Calculated properties

amorphous HfO2 with a surface OH density of 6.7 nm⁻², surface Hf atom (bonded to 6 O, and to C of the adsorbate; 3.8 Å below the adsorbate-free surface's top heavy atom) beside intact adsorbed CF2, coverage = 0.84/nm2 by r²SCAN ΔSCF on r²SCAN+rVV10 geometries (remark: its lab check passed, but had no case like this; one small patch, and a learned potential made the glass; partly dissociated, with a bond stretched by over 18%; at best metastable, as a reacted form is lower; a bond of the surface opens; less sure for a transition metal in a compound) → XPS chemical shift of Hf 4f7/2 from the substrate component -0.01 eV, initial-state component of the Hf 4f7/2 binding energy shift with respect to the substrate line -0.02 eV, final-state relaxation term in BE(Hf 4f7/2) − BE(substrate Hf 4f7/2) 0.01 eV